Calculated properties

ZrTi3Si4 [Pm], at 4 GPa by MS2 -> density of electronic states g(E) within roughly 0.2 eV on either side of the Fermi level 0.271 states/eV per atom
MgAg₂In [Fm-3m, cubic] by vdW-DF-C09 -> density of electronic states g(E) within roughly 0.2 eV on either side of the Fermi level 0.201 states/eV per atom, mean Fermi velocity ⟨vF⟩ 14.53 10⁵ m/s
α′-Ag3In [Pm-3m] by revTPSS -> density of electronic states g(E) within roughly 0.2 eV on either side of the Fermi level 0.286 states/eV per atom, mean Fermi velocity ⟨vF⟩ 12.55 10⁵ m/s
In₂NSb [P3m1, trigonal] by WC -> density of electronic states g(E) within roughly 0.2 eV on either side of the Fermi level 0.409 states/eV per atom, mean Fermi velocity ⟨vF⟩ 4.457 10⁵ m/s
ZrTe2, sheet, -1.5% biaxial strain in its plane by GGA-PBEsol -> density of electronic states g(E) within roughly 0.2 eV on either side of the Fermi level 0.365 states/eV per atom, total energy per atom referenced to zero strain 4.142 meV atom⁻¹, average in-plane stress (tensile positive) -1.002 N/m
TiNbAlC [P-6m2] by GGA-PBE -> density of electronic states g(E) within roughly 0.2 eV on either side of the Fermi level 0.341 states/eV per atom
Sn₂SbVO₆ [Pmm2, orthorhombic] by r²SCAN -> density of electronic states g(E) within roughly 0.2 eV on either side of the Fermi level 0.210 states/eV per atom, spin polarization near EF 73.92 %, largest atomic spin magnetic moment 0.721 Bohr magnetons
Ni₆GaSn [P-6m2, hexagonal], +1.2% biaxial strain parallel to (0001) by DFT-LDA (remark: doubtful) -> density of electronic states g(E) within roughly 0.2 eV on either side of the Fermi level 0.709 states/eV per atom
Sn₂Ge₃C₃ [P3m1, trigonal] by rVV10 -> density of electronic states g(E) within roughly 0.2 eV on either side of the Fermi level 0.135 states/eV per atom
FeCoNi2 [Pmm2], -3% biaxial strain in the (001) plane by GGA-PBE -> density of electronic states g(E) within roughly 0.2 eV on either side of the Fermi level 0.718 states/eV per atom, spin polarization near EF -52.68 %, largest atomic spin magnetic moment 2.704 Bohr magnetons
bcc nickel by GGA-PBE -> density of electronic states g(E) within roughly 0.2 eV on either side of the Fermi level 2.040 states/eV per atom, mean Fermi velocity ⟨vF⟩ 2.672 10⁵ m/s
CrN [P63/mmc] by r²SCAN -> density of electronic states g(E) within roughly 0.2 eV on either side of the Fermi level 0.673 states/eV per atom
Ti2V2Si3Ge [Pm] by LDA (VWN) -> density of electronic states g(E) within roughly 0.2 eV on either side of the Fermi level 0.707 states/eV per atom
Hg2STe [R-3m] by DFT-LDA -> density of electronic states g(E) within roughly 0.2 eV on either side of the Fermi level 0.463 states/eV per atom, mean Fermi velocity ⟨vF⟩ 6.035 10⁵ m/s, E − E(Pmmn) 6.94 meV atom⁻¹
CoPd5I2, sheet by r²SCAN -> density of electronic states g(E) within roughly 0.2 eV on either side of the Fermi level 0.824 states/eV per atom, spin polarization near EF -46.67 %, largest atomic spin magnetic moment 2.468 Bohr magnetons
GaAl₂ [C2/c, monoclinic], pressure: 16 GPa by PW91 -> density of electronic states g(E) within roughly 0.2 eV on either side of the Fermi level 0.347 states/eV per atom